Calculated properties

Calculations on the (130) surface of ZrGeSi [Cmcm] with DFT (r2SCAN) yield a vacuum work function of 4.17 eV. With r²SCAN+rVV10, we obtain for a (114) slab of Pd$_4$Au$_3$Bi [I4/mmm] a vacuum work function of 4.79 eV. With DFT (r2SCAN), we obtain for a (103) slab of RuAuAl$_2$ [P4/mmm] a vacuum work function of 4.68 eV. With DFT (r2SCAN), we obtain for a (110) slab of Re$_2$Si$_3$ [I4/mmm] a vacuum work function of 4.82 eV. With r²SCAN+rVV10, we obtain for the (10-10) surface of Ni8In4TaTe8 [P63/mmc] (no spin) a vacuum work function of 4.39 eV. With DFT (r2SCAN), we obtain for a (001) slab of LiTi$_4$Ta$_{14}$Re$_{16}$Bi$_4$ [P4/mmm] a vacuum work function of 2.56 eV. Calculations on a (116) slab of UCo$_2$B$_2$ [I4/mmm] with DFT (r2SCAN) yield a vacuum work function of 3.44 eV. Calculations on the (111) surface of NbW2B [Cmcm] with DFT (PBEsol) yield a vacuum work function of 4.69 eV.